Simulation summary

Si(001)-(2×1):H, reaction SiHCl3(g) + H* → SiHCl2* + HCl(g) (exchange with a surface group; the two bonds swap partners) at a surface Si atom, slab model with a 2.36 nm² lateral cell
functional: transition-state theory on ωB97M-V//r2SCAN+rVV10 with a CCSD(T) cluster correction
remark: not checked against measurements
log10 of the reaction rate per free site in s⁻¹ from the gas at 1 Torr and 400 °C: -11.8
log10 of the reaction rate per free site in s⁻¹ from the gas at 1 Torr and 600 °C: -8.5
log10 of the reaction rate per free site in s⁻¹ from the gas at 1 Torr and 800 °C: -6.4
log10 of the reaction rate per free site in s⁻¹ from the gas at 1 Torr and 1000 °C: -5.0
log10 k (s⁻¹) for barrier crossing from the adsorbed state, 400 °C: -3.2
log10 k (s⁻¹) for barrier crossing from the adsorbed state, 600 °C: 0.5